First-principles data

spinel Sc2MnS4, neutral missing Sc atom (V_Sc), cell size N_atoms = 28 / r2SCAN (remark: not the ground state) / net spin moment of the cell 17 μB / largest spin moment on one atom 4.236 μB
Cd3Zn5O8 (P3m1, #156), Ni-for-Zn substitution (Ni_Zn) (site 5 of 5), 1/15 substitution / r2SCAN+rVV10 (remark: doubtful: the moment doesn't fit the electron count, so bands are partly filled on this k-mesh) / net spin moment of the cell 2.125 μB / largest spin moment on one atom 1.700 μB
InGa2N2As (P3m1), neutral N vacancy (next to 4 Ga), 48-atom cell / HSE06 (remark: doubtful) / net spin moment of the cell 0.000 μB / largest spin moment on one atom 0.001 μB
K2ZnBr4 (P2_1/m, #11), Cu-for-Zn substitution (Cu_Zn), x_Cu = 25% / PBEsol+D3 / net spin moment of the cell 1 μB / largest spin moment on one atom 0.425 μB
In7N2PAs4 (Imm2, #44), Sn-for-In substitution (Sn_In) (site 1 of 7), x_Sn = 7.14% / HSE06 (remark: doubtful) / net spin moment of the cell 0.000 μB / largest spin moment on one atom 0.000 μB
Sc3InAl2N6 (C2/m, #12), neutral missing Sc atom (V_Sc) (site 2 of 2), cell size N_atoms = 36 / PBEsol (remark: doubtful: the moment doesn't fit the electron count, so bands are partly filled on this k-mesh) / net spin moment of the cell 0.520 μB / largest spin moment on one atom 0.079 μB
Sn3Pt2S10 (P-3m1), neutral Sn interstitial, 45-atom cell / r2SCAN0 (remark: doubtful) / net spin moment of the cell 0.500 μB / largest spin moment on one atom 0.048 μB
In4Se3S, As-for-Se substitution (As_Se) (site 3 of 3) in a sheet, 1/12 substitution / LDA / net spin moment of the cell 1 μB / largest spin moment on one atom 0.471 μB
VCdI4, neutral vanadium-on-I antisite defect (next to 1 Cd and 2 V) in a sheet, cell size N_atoms = 36 / r2SCAN (remark: doubtful: the run may have ended in a false, metastable or unconverged electronic or spin state) / net spin moment of the cell 18 μB / largest spin moment on one atom 2.796 μB
Rb4IrO4 (C2/m, #12), neutral O self-interstitial (O_i), cell size N_atoms = 36 / PBEsol (remark: doubtful: the moment doesn't fit the electron count, so bands are partly filled on this k-mesh) / net spin moment of the cell 11.22 μB / largest spin moment on one atom 1.206 μB
Ge3Si3N8 (P3, #143), neutral missing N atom (V_N) (site 6 of 8), cell size N_atoms = 28 / PBEsol (remark: doubtful: the moment doesn't fit the electron count, so bands are partly filled on this k-mesh) / net spin moment of the cell 0.556 μB / largest spin moment on one atom 0.055 μB
ScInAl2N4 (P3m1, #156), neutral missing N atom (V_N) (next to 3 Al and 1 In), cell size N_atoms = 32 / r2SCAN (remark: doubtful) / net spin moment of the cell 0.218 μB / largest spin moment on one atom 0.011 μB
PoSbBr (P3m1, #156), Ta-for-Po substitution (Ta_Po), 1/9 substitution / AM05+SOC (remark: doubtful: the moment doesn't fit the electron count, so bands are partly filled on this k-mesh) / net spin moment of the cell 0.669 μB / largest spin moment on one atom 0.301 μB / largest orbital moment on one atom, in size 0.239 μB
Cd6ZnS4Se3 (R3m, #160), Sb-for-S substitution (Sb_S) (site 3 of 4), 1/12 substitution / r2SCAN (remark: doubtful: two programs disagree under PBEsol) / net spin moment of the cell 1 μB
Ca2In4O7N (P1, #1), dopants far apart / r2SCAN / net spin moment of the cell 2 μB / largest spin moment on one atom 0.523 μB
LaTiP2O8 (C2, #5), Cl-for-O substitution (Cl_O) (site 4 of 4), 1/32 substitution / r2SCAN / net spin moment of the cell 5 μB / largest spin moment on one atom 1.124 μB
SnWO5 (C2), Al substituting for Sn, 1 in 4 / WC / net spin moment of the cell 1 μB / largest spin moment on one atom 0.695 μB
CdZn5S5Se (R3, #146), neutral interstitial Cu atom (Cu_i), cell size N_atoms = 24 / Hartree-Fock (remark: doubtful) / net spin moment of the cell 1 μB
V2Sn2S5Se3 (Pm, #6), Cl-for-Se substitution (Cl_Se) (site 2 of 3), 1/6 substitution / rVV10 / net spin moment of the cell 4.022 μB / largest spin moment on one atom 1.195 μB
La2Cl5At (Pm), neutral At interstitial, 32-atom cell / TASK / net spin moment of the cell 1 μB / largest spin moment on one atom 0.653 μB
InBiO4 (Cmmm, #65), N-for-O substitution (N_O) (next to 2 Bi and 1 In), 1/16 substitution / r2SCAN / net spin moment of the cell 1.02 μB / largest spin moment on one atom 0.883 μB
RbAlSbH (R3m, #160), neutral missing Sb atom (V_Sb), cell size N_atoms = 32 / PBEsol (remark: doubtful: the moment doesn't fit the electron count, so bands are partly filled on this k-mesh) / net spin moment of the cell 0.556 μB / largest spin moment on one atom 0.015 μB
KBO2 (R-3c, #167), neutral missing B atom (V_B), cell size N_atoms = 48 / PBEsol / net spin moment of the cell 1 μB / largest spin moment on one atom 0.360 μB
Gd3InO6 (Cmc2_1, #36), Sn-for-In substitution (Sn_In), 1/4 substitution / PBEsol (remark: doubtful) / net spin moment of the cell 83.07 μB